Computed values

Calculations on the reaction O-H* + Hf(OtBu)4 → O-Hf(OtBu)3* + tBuOH (Hf(OtBu)4 = tetrakis(tert-butoxo)hafnium) at a full inhibitor layer of butylphosphonic acid (bound by BuPO3H2 + OH* → PC4H10O3* + H2O; 3.3 per nm²), less one molecule per cell, on a-HfO2 with an OH site density of 6.7 sites/nm² (1.19 nm² slab cell, gas phase at 10 Pa) with transition-state theory on ωB97M-V//r2SCAN+rVV10 (remark: not checked against measurements; a surface atom is drawn up, over an unknown barrier; an unconfirmed saddle; crowded by its periodic images; one patch of a glass that a learned potential made; with estimated vibrations) yield an Arrhenius activation energy for reaction from the adsorbed state (250 °C) of 0.97 eV and a log10 of the forward rate constant from the adsorbed state (s⁻¹) at 250 °C of 3.0. Calculations on the reaction Ru(chd)(CO)3 → Ru(chd)(CO)3* (between the inhibitors; Ru(chd)(CO)3 = tricarbonyl(1,3-cyclohexadiene)ruthenium) at a full inhibitor layer of pyridine (bound by pyridine → pyridine*; 2.5 per nm²) on clean Ru(0001) surface (1.57 nm² slab cell, gas phase at 10 Pa) with transition-state theory on rev-vdW-DF2//r2SCAN+rVV10 (remark: not checked against measurements; from a constrained structure, not a true saddle; the inhibitors move aside, over an unknown barrier; the top may be a constrained point on the way into the layer; with estimated vibrations) yield an Arrhenius activation energy for reaction from the adsorbed state (250 °C) of 1.28 eV, a log10 of the forward rate constant from the adsorbed state (s⁻¹) at 250 °C of -1.7, a log10 of the reverse rate constant in s⁻¹ at 250 °C of -14.7 and a log10 of the reaction probability per surface collision at 250 °C of -15.4. Calculations on the reaction O-H* + RuCp2 → O-Ru(C5H5)* + CpH (RuCp2 = bis(cyclopentadienyl)ruthenium) on methyl-terminated amorphous SiO2 with residual OH (2.8 Si-CH3 and 1.4 OH per nm²), a model of SiOCH (1.45 nm² slab cell, gas phase at 10 Pa) with transition-state theory on rev-vdW-DF2//r2SCAN+rVV10 (remark: this method missed its lab check on sticking probabilities; a lower path may exist; one patch of a glass that a learned potential made; the slab may have a lower form) yield an Arrhenius activation energy for reaction from the adsorbed state (250 °C) of 1.88 eV, a log10 of the forward rate constant from the adsorbed state (s⁻¹) at 250 °C of -5.9, a log10 of the reverse rate constant in s⁻¹ at 250 °C of 6.4 and a log10 of the reaction probability per surface collision at 250 °C of -18.3. With transition-state theory on r2SCAN+rVV10, we obtain for the reaction [C2H5S]* + Mo(CO)6 → [C2H5S]Mo(CO)5* + CO at a full inhibitor layer of ethanethiol (bound by EtSH + OH* → C2H5S* + H2O; 4.5 per nm²) on a-Al2O3 with an OH site density of 7.2 sites/nm² (1.11 nm² slab cell, gas phase at 10 Pa) (remark: not checked against measurements; one patch of a glass that a learned potential made; the slab has a lower form; with estimated vibrations) an Arrhenius activation energy for reaction from the adsorbed state (250 °C) of 1.20 eV, a log10(ν / s⁻¹) of the reaction out of the adsorbed state at 250 °C of 12.8, a log10 of the forward rate constant from the adsorbed state (s⁻¹) at 250 °C of 1.3, a log10 of the reverse rate constant in s⁻¹ at 250 °C of 8.2 and a log10 of the reaction probability per surface collision at 250 °C of -11.6.